P4/nmm LaOCl(001) on P-43m Cu3NbSe4(100) by r²SCAN+rVV10 → shortest nearest-neighbor distance across the interface 2.35 angstrom
vertical PtSSe/HfS2 heterostructure of monolayers by r²SCAN+rVV10 with HSE06 band edges → conduction band offset of PtSSe with respect to HfS2 0.924 eV
InGaN2(100) (Pmc21) [wurtzite (11-20)] with a WC(10-10) (P-6m2) overlayer by r²SCAN+rVV10 → shortest nearest-neighbor distance across the interface 1.51 angstrom, interfacial dipole energy 1.11 eV
potassium in copper at 750 K by r2SCAN → segregation free energy at grain boundaries (ΔF_seg) -1.81 eV, E_seg at the most stable site -1.99 eV, solute-induced volume change ΔV per solute atom 16.7 Å3
SrS(100) (Fm-3m) with a LaOCl(001) (P4/nmm) overlayer, fit 2 by r²SCAN+rVV10 → work of separation W_sep 0.274 J/m^2, shortest nearest-neighbor distance across the interface 3.22 angstrom, interfacial dipole energy 0.126 eV
Pt3Au on amorphous Al2O3 by r2SCAN (remark: a learned potential made the glass) → vacuum work function of the separated metal slab 5.32 eV, work of separation W_sep without relaxation 0.904 J/m^2
RuAl(110) coating on β-gallia-type Al2O3(100) by r²SCAN+rVV10 → vertical distance across the interface 2.57 angstrom
Cd0.4375Zn0.5625Se/Zn0.1875Mg0.8125S0.4375Se0.5625 heterojunction (substrate: Zn0.75Cd0.25Se(001)) by HSE06 + spin-orbit coupling → conduction band offset of Zn0.1875Mg0.8125S0.4375Se0.5625 with respect to Cd0.4375Zn0.5625Se 0.825 eV, valence band offset of Cd0.4375Zn0.5625Se with respect to Zn0.1875Mg0.8125S0.4375Se0.5625 0.899 eV, calculated band gap of Cd0.4375Zn0.5625Se 1.79 eV, calculated band gap of Zn0.1875Mg0.8125S0.4375Se0.5625 3.51 eV
P63/mmc Ti(0001) on R-3 MgTiO3(0001) by r²SCAN+rVV10 (remark: this method failed a lab check: work of separation) → work of separation W_sep 2.67 J/m^2
SiO2(001) (P41212) with an AlF3(01-12) (R-3c) overlayer by r²SCAN+rVV10 → shortest nearest-neighbor distance across the interface 1.67 angstrom, interfacial dipole energy 1.02 eV
Ge0.0625Si0.9375/Si heterojunction (substrate: Si0.625Ge0.375(001)) by HSE06 + spin-orbit coupling → conduction band offset of Si with respect to Ge0.0625Si0.9375 -0.0460 eV, valence band offset of Ge0.0625Si0.9375 with respect to Si 0.0287 eV, calculated band gap of Ge0.0625Si0.9375 0.892 eV, calculated band gap of Si 0.875 eV
Fe5Co4Al [P4/mmm] by r2SCAN → V/N 11.7 A^3/atom
Ti2Se(100) (Pnnm) with a TiC(100) (Fm-3m) overlayer by r²SCAN+rVV10 → work of separation W_sep 2.37 J/m^2, shortest nearest-neighbor distance across the interface 2.05 angstrom, contact potential difference Φ(TiC) − Φ(Ti2Se) 0.714 eV
HgCdTe2(001) (P-4m2) [zincblende (100)] with a RbCl(100) (Fm-3m) overlayer by r²SCAN+rVV10 → work of separation W_sep 0.254 J/m^2, shortest nearest-neighbor distance across the interface 3.00 angstrom, interfacial dipole energy -0.728 eV
Fm-3m Al(111) on P42/mnm ZnF2(101) by r²SCAN+rVV10 with HSE06 band edges (remark: this method failed a lab check: a barrier's change between two metals on one substrate) → n-SBH 1.32 eV, p-SBH 4.83 eV
VGe2 on Ge(110) by r²SCAN with HSE06 band edges → n-SBH 0.680 eV, p-SBH -0.0270 eV
V3Si contact on InGaAs2(110) by r²SCAN with HSE06 band edges (remark: this method failed a lab check: a barrier's change between two contacts on one III–V crystal; this method failed a lab check: a barrier's change between two nitrides or other such compounds on Si or Ge) → n-SBH -0.140 eV, p-SBH 0.659 eV
LiTaO3(11-20) (R3c) with a Pt2B(0001) (P63/mmc) overlayer by r²SCAN+rVV10 → shortest nearest-neighbor distance across the interface 2.04 angstrom, interfacial dipole energy 0.717 eV
CdF2(110) (Fm-3m)/La2Si2O7(011) (P21/c) heterojunction by r²SCAN+rVV10 with HSE06 band edges → valence band offset of CdF2 with respect to La2Si2O7 -1.98 eV, conduction band offset of CdF2 with respect to La2Si2O7 -3.70 eV
PtCoO2(0001) (R-3m)/GaP(111)A (F-43m) stack, fit 2 by r²SCAN+rVV10 with HSE06 band edges (remark: this method failed a lab check: a barrier's change between two metals on one substrate) → n-SBH 1.04 eV, p-SBH 1.17 eV
AlGaN2(100) (Pmc21) [wurtzite (11-20)] with a LuRh2(100) (Fd-3m) overlayer by r²SCAN+rVV10 (remark: this method failed a lab check: work of separation) → work of separation W_sep 2.94 J/m^2
Ti2AlC(0001) (P63/mmc)/CuBSe2(101) (I-42d) stack by r²SCAN+rVV10 with HSE06 band edges (remark: this method failed a lab check: a barrier's change between two metals on one substrate) → n-SBH 1.25 eV, p-SBH 1.09 eV
Lu2Zr4Ga3N3 [Cmcm], (110) surface by r2SCAN → work function 2.98 eV
Ga0.1875In0.8125As/Al0.25In0.75As heterojunction (substrate: Al0.25In0.75As(001)) by HSE06 + spin-orbit coupling → conduction band offset of Al0.25In0.75As with respect to Ga0.1875In0.8125As 0.296 eV, valence band offset of Ga0.1875In0.8125As with respect to Al0.25In0.75As 0.149 eV, calculated band gap of Ga0.1875In0.8125As 0.406 eV, calculated band gap of Al0.25In0.75As 0.851 eV
β-Ga1.75In0.25O3/β-AlGaO3 heterojunction (substrate: β-Ga2O3(010)) by a dielectric-dependent hybrid + spin-orbit coupling (remark: this method failed a lab check: barrier for holes) → valence band offset of β-Ga1.75In0.25O3 with respect to β-AlGaO3 -0.0173 eV
Rh on Ge(110) by r²SCAN with HSE06 band edges → n-SBH 0.702 eV, p-SBH -0.0493 eV [experiment: Rh on Ge: Schottky barrier for electrons 0.4 eV (300 K, n-type, highest reported value)]
Mo(111)/ML MoTe2 by r²SCAN+rVV10 with HSE06 band edges (remark: this method failed a lab check: a barrier's change between two contacts, against spectra) → n-SBH 0.605 eV, p-SBH 0.771 eV
Ti(0001) coating on MgF2(110) by r²SCAN+rVV10 (remark: this method failed a lab check: a work of adhesion's change between two substrates) → work of separation W_sep 1.08 J/m^2, effective work of adhesion min(W_sep, 2γ_metal) 1.08 J/m^2, contact angle (CA) 124 degrees
a-Si0.7Mg0.3O1.7/GaN heterojunction by r²SCAN with hybrid band edges (remark: a learned potential made the glass) → valence band offset of GaN with respect to Si0.7Mg0.3O1.7 1.56 eV
Cd2GeON2 [Cc] by r2SCAN → shear modulus G 46 GPa, Young's modulus 124 GPa
Pb3Cd4Te5F4 [P-4m2] by derived from HSE06 and from an estimate of the branch point (r²SCAN+rVV10) → shifted CNL position E_CNL − E_V 0.58 eV
ZrO2(11-1) (P21/c) with an Au(100) (Fm-3m) overlayer, fit 2 by r²SCAN+rVV10 (remark: this method failed a lab check: work of separation) → work of separation W_sep 0.828 J/m^2